{"compound": "initially bare GaN(10-10), after adsorbing 2.0 F per nm²", "system": "reaction HF(g) → F(surface) + 1/2 H2(g), 0.99 nm² cell", "method": "r2SCAN+rVV10", "remark": "not checked against measurements", "mean reaction energy (from zero up to this coverage) [eV]": -0.39}
{"compound": "a-InZnO (In:Zn = 1:2)", "system": "In atom (bonded to 5 O; 2.67 Å from the defect) at interstitial H (charge -1; as a hydroxyl; nearest metals Zn at 2.7 Å, In at 2.7 Å, Zn at 2.8 Å, Zn at 3.1 Å and Zn at 3.1 Å)", "method": "LAK on r2SCAN geometries", "remark": "such values missed their lab check, which had only other elements; a learned potential made the glass; it may ionize in a larger cell; metals trap two of the electrons, and in HSE06 such forms are almost never as stable as charge +1; includes a lasting rearrangement of the glass", "quadrupole coupling C_Q of ¹¹⁵In [MHz]": 350}
{"compound": "I-precovered Rh(111) (3.8 I per nm²) with adsorbed Rh(CH2CHCH2)2", "system": "1.57 nm² cell", "method": "rev-vdW-DF2", "shortest bond from adsorbate Rh to surface Rh [Å]": 2.56, "shortest bond from adsorbate C to surface Rh [Å]": 2.11, "longest Rh-C bond length within the adsorbate [Å]": 2.17, "longest C-C bond length within the adsorbate [Å]": 1.47}
{"compound": "alpha-Al2O3", "space_group": "R-3c", "system": "Pd dopant on an Al site (Pd_Al), charge -1, spin 1, about C3 symmetry, nucleus: Al with 6 O at 1.79 to 2.01 Å, 3.22 Å from the atom with the most spin, mean of 3 alike", "method": "hybrid DFT (HSE06)", "remark": "the isotropic part lacks core polarization", "isotropic ²⁷Al hyperfine coupling a [MHz]": -1.60, "axial ²⁷Al hyperfine coupling b (A∥ = a + 2b) [MHz]": 0.45}
{"compound": "clean Si0.5Ge0.5(001)-2×1 slab", "system": "band of the antisymmetric deformation of SiH3 bonded to Si (2 modes per cell) at the reacting site after the step SiH4(g) → SiH3* + H* (at the two atoms of one dimer (bare Si and bare Si)), 2.5 nm² cell", "method": "r2SCAN+rVV10", "remark": "not checked against measurements; the product may have lower forms", "infrared intensity (per cell, field normal to the surface) [km/mol]": 3.6}
{"compound": "gas-phase abstraction Ir(EtCp)(CO)2 + O → Ir(cyclo[C(CHCH3)CHCHCHCH])(CO)2 + OH", "method": "ωB97X-D3(BJ)", "Hirshfeld charge on the Ir in the first product [e]": 0.05, "O-H distance (new bond in the second product) [Å]": 0.98, "O-H Mayer bond order (new bond in the second product)": 0.99, "Hirshfeld charge on the O in the second product [e]": -0.17}
{"compound": "α-cristobalite SiO2(101) slab with 4.9 single Si–OH groups per square nanometer of surface", "system": "reaction O-SiHMe2* + NH3 → O-SiMe2(NH2)* + H2 (co-reactant's ligand exchange; following O-H* + SiH2Me2 → O-SiHMe2* + H2; the grafted Si is bonded to one O of the surface), 1.63 nm² cell", "method": "r2SCAN+rVV10", "length of the new Si-N bond in the product [Å]": 1.75, "length of the new H-O bond in the product [Å]": 1.01}
{"compound": "clean (10-10)-oriented AlN surface", "system": "F atom (bonded to C; one of 2 alike) of intact adsorbed CF2, coverage 1.08 per nm²", "method": "PBEsol ΔSCF on r2SCAN+rVV10 geometries", "remark": "its lab check passed, but had no case like this; at best metastable, as a reacted form is lower", "core-level F 1s binding energy (from the vacuum level of the adsorbate-free surface, calibrated to one measured line) [eV]": 690.76}